W₄Cl₁₆S₄(s) → W₄Cl₁₆S₄(g), 2 formula units per primitive cell of the P21/c molecular crystal by r2SCAN-D4//rev-vdW-DF2 (remark: the same calculation in rev-vdW-DF2 missed its lab check on differences between like compounds) -> static sublimation energy without vibrational contributions 220.4 kJ mol⁻¹, molar enthalpy of sublimation at T = 298 K 215.0 kJ mol⁻¹, DFT-D4 dispersion term in the electronic sublimation energy 147.2 kJ mol⁻¹
ring cleavage of surface-bound cyclo[CCHCHCHCH] to give the open-chain species CHCHCHCCH* on Cu(111) by rev-vdW-DF2 (remark: not checked against measurements) -> ΔE_r (each adsorbed species calculated separately) 0.78 eV
N on O's site with added F near the interface of amorphous SiO₂ on amorphous InGaZnO₄ (model 2), within non-crystalline InGaZnO₄, 3.5 Å from interface no. 1 by hybrid DFT (HSE06) (remark: one site in one model) -> net spin magnetic moment in charge state +2 0.00 μ_B
otherwise hydrogen-covered silicon (001)-(2×1) surface, reaction SnH4(g) → SnH3* + H* (dissociative adsorption; SnH3 goes to the Ge atom and H to the Si atom) at the two atoms of one dimer (bare Si and bare Ge), 2.36 nm² surface cell by transition-state theory on r2SCAN+rVV10 (remark: this method missed its lab check on barriers) -> log rate (base 10, s⁻¹ per free site) with the gas at 1 Torr as the initial state, at 1000 °C 4.4, base-10 logarithm of the rate constant (s⁻¹) at 400 °C, with the adsorbed state as the initial state 11.9, base-10 logarithm of the rate constant (s⁻¹) at 600 °C, with the adsorbed state as the initial state 12.0, base-10 logarithm of the rate constant (s⁻¹) at 800 °C, with the adsorbed state as the initial state 12.1, base-10 logarithm of the rate constant (s⁻¹) at 1000 °C, with the adsorbed state as the initial state 12.1
the gas-phase dissociation SbMe⁺ → Sb⁺ + CH3 by ωB97M-V//ωB97X-D3(BJ) (remark: not checked against measurements; an atom's spin-orbit lowering may be too small) -> fragmentation energy at 0 K 2.82 eV
WAl5 (P6322), (10-12) surface, outer planes as cut: Al2/Al2/AlW/Al2 at depths of 0.0/0.5/1.0/1.5 Å by RPBE//rev-vdW-DF2 (remark: not checked against measurements) -> work function Φ 4.17 eV
bare W(110), Mo(CO)6 adsorbed on a full inhibitor layer of trimethylamine (bound by NMe3 → C3H8N* + ½ H2; 3.4 per nm²), 1.48 nm² cell by transition-state theory on r2SCAN+rVV10 (remark: not checked against measurements; with estimated vibrations) -> Arrhenius activation energy of molecular desorption at 250 °C 0.38 eV, log10(ν_des / s⁻¹) for desorption of the intact molecule at 250 °C 16.4, 150 °C rate constant for desorption as the intact molecule, as log10(k/s⁻¹) 11.8, 250 °C rate constant for desorption as the intact molecule, as log10(k/s⁻¹) 12.7
GaN, Ag substitutional on Ga, μ_tot(q = 0) = 2 μB, μ_tot(q = -1) = 1 μB by hybrid DFT (HSE06) -> mass-weighted displacement ΔQ between charge states 0 and -1 1.34 amu^½ Å, maximum atomic displacement between charge states 0 and -1 0.08 Å
CH₃O adsorbate on Mo(321) by rev-vdW-DF2 -> shortest interfacial O–Mo bond, adsorbate O to surface Mo 2.08 Å, length of the C–H bond in the adsorbed state 1.10 Å, length of the C–O bond in the adsorbed state 1.44 Å
amorphous Ta₂O₅ with 4.7 OH/nm², reaction Mo(CO)6 → Mo(CO)5* + CO, 1.27 nm² supercell by ωB97M-V//r2SCAN+rVV10 (remark: r2SCAN+rVV10 missed its lab check on barriers; one patch of a glass that a learned potential made; the slab has a lower form) -> E_a from the adsorbed state 1.25 eV, transition-state energy relative to the separated reactants 0.40 eV
O vacancy near the interface of SiO₂ on the ±c polar faces of 4H-SiC, 4H-SiC(0001̄)/a-SiO₂, C face, interface 2, 3.8 Å into a-SiO₂, site coordinated by 2 Si by DFT (r2SCAN) (remark: one site in one model; shallow levels aren't counted) -> thermodynamically stable charge state with E_F at the 4H-SiC valence band maximum 2 e, q at E_F = E_CBM (4H-SiC) 0.00 e
free-standing monolayer 1H-MoS2 with one Mo vacancy, periodic boundary conditions, 80-atom sheet by r2SCAN+rVV10 -> HOMO level (vacuum level = 0) -5.96 eV, lowest unoccupied level relative to vacuum -5.46 eV